Calculated properties

Calculations on the etch step (*Si)(*SiH)2SiH + HCl(g) → (*Si)(*SiH)2SiCl + H2(g) (HCl replacing H) on (110)-oriented silicon in which every top surface atom carries one H atom (cell area 1.25 nm²) with HSE06-D3(BJ)//r2SCAN+rVV10 (remark: not checked against measurements; includes a rearrangement after desorption) yield an energy required to desorb the volatile reaction product of -0.68 eV.

Calculations on BF3 on β-Si3N4(0001) with surface coverages of 6.0 NH2/nm² and 6.0 NH/nm² (molecular adsorption, coverage 0.67 nm⁻²) with HSE06-D3//r2SCAN+rVV10 (remark: not checked against measurements) yield an adsorption energy E_ads (negative = exothermic) of -1.44 eV.

With PBE0-D3(BJ)//ωB97X-D3(BJ), we obtain for the gas-phase dissociation RuO2Br → RuOBr + O (remark: not checked against measurements; a ground state's spin is unsure) a bond dissociation energy (BDE) at 0 K of 4.73 eV.

With r2SCAN+rVV10, we obtain for Mo(CO)6 adsorbed on SiC (4H polytype, (0001) surface, one OH bound to each top Si) (surface cell area 0.98 nm²) (remark: on the hexagonally stacked one of this polytype's two terraces) a Δμ per cell on adsorption (positive for positive end outward) of -0.01 e Å, a ZPE correction to the adsorption energy of 0.01 eV and a harmonic adsorption entropy at 250 °C and 1 bar of -167 J/(mol K).

Calculations on YB6 (Pm-3m) (r2SCAN structure) with LAK + Boltzmann transport with a constant mean free path (remark: not checked against measurements) yield a Δρ_⊥/ρ_0 (orbital, averaged over three axes, Bλ = 100 T·nm) of 0.97 %, a Δρ_⊥/ρ_0 (orbital, averaged over three axes, Bλ = 1000 T·nm) of 14 %, an orbital Δρ/ρ (B ∥ I, three-axis average, Bℓ = 100 T nm) of 1.1 % and an orbital Δρ/ρ (B ∥ I, three-axis average, Bℓ = 1000 T nm) of 14 %.

Calculations on CH3CCH(ads) → CH2CCH(ads) + H(ads) on Al-terminated RuAl(100) with harmonic transition-state theory on r2SCAN+rVV10//rev-vdW-DF2 (remark: the same calculation in rev-vdW-DF2 missed its lab check on barriers; the program warned about an electronic state) yield a log10(k_1/s⁻¹), forward step, T = 200 °C of -1.8, a log10(k_1/s⁻¹), forward step, T = 300 °C of 0.7 and a log10(k_1/s⁻¹), forward step, T = 400 °C of 2.5.

Calculations on a free-standing wurtzite (P6_3mc) AlN(0001) slab with 6 cation layers (2×2 in-plane supercell, A = 33 Å², 3 OH⁻ added to the positive termination and an equal number of H⁺ to the negative one) with r2SCAN+rVV10 (remark: not checked against measurements) yield a γ_surf (mean of both faces, relative to the crystal and free H2O at 0 K) of -0.04 J/m2, a 0 K formation energy E_form relative to wurtzite bulk (P63mc) and H2O(g) of -7.5 meV per cation and a formation energy per pair of surface charges from the clean film and H2O (negative when energetically favoured) of -5.610 eV.

With rev-vdW-DF2//r2SCAN+rVV10, we obtain for the reaction Hf(NMe2)4 → Hf(NMe2)3* + NMe2* (Hf(NMe2)4 = tetrakis(dimethylamido)hafnium) at a full inhibitor layer of pyridine (bound by pyridine → pyridine*; 2.5 per nm²) on bare Ru(0001) (1.57 nm² cell) (remark: not checked against measurements; from a constrained structure, not a true saddle) an apparent activation energy relative to the separated reactants of 1.62 eV, an E_TS − E_IS, with the adsorbed state as initial state (IS) of 2.39 eV and a transition-state destabilization by the inhibitor (positive if raised), inhibited minus uninhibited surface at their respective best sites of 4.18 eV.

Calculations on a free-standing Hf0.5Zr0.5O2 slab (parent phase: polar orthorhombic Pca21, orientation: (001), cation layers: 2) (bare slab with optimized in-plane lattice, c as the polar axis, Hf planes alternating with Zr planes, areas and positive/negative faces defined as cut) with one-shot HSE06 on r2SCAN+rVV10 orbitals and geometries (remark: not checked against measurements; the film left that phase as it relaxed, and what it became depends on the search; the k-mesh can miss a band edge) yield an ionization energy (IE) of the surface toward which the polarization points of 9.44 eV, an E_vac − E_VBM at the negative polar surface of 9.44 eV, an electron affinity of the positive polar surface of 2.85 eV, an electron affinity of the negative polar surface of 2.85 eV and a theoretical E_gap (counting any surface states) of 6.58 eV.

Calculations on the Si adatom on Ca/Si-terminated R-3m CaSi2(10-11) (ideal cut, lowest-energy termination) with PBEsol (remark: the same calculation in r2SCAN missed its lab check on pure metals' adatoms; may include the magnetism of the slab's underside; uses lower magnetic states in which it wasn't relaxed; this ideal face wouldn't be stable in equilibrium) yield an energy barrier to migration parallel to [010] of 1.33 eV.

With r2SCAN with semicore states, we obtain for a Zn atom (bonded to 4 O at 1.93 to 2.11 Å) in amorphous Ga-Zn oxide (Ga:Zn = 1:2) (defect-free, quenched sample 2) (remark: such values missed their lab check; a learned potential made the glass) a ⁶⁷Zn quadrupolar coupling constant C_Q of 22.1 MHz.

With rev-vdW-DF2, we obtain for Al(N(CH3)2)(hfac) adsorbed on Al-terminated θ-CuAl2(001) (hfac: hexafluoroacetylacetonate) a work function change upon adsorption at one adsorbate per 1.83 nm² of 0.27 eV and a largest harmonic frequency of the adsorbed species of 3091 cm⁻¹.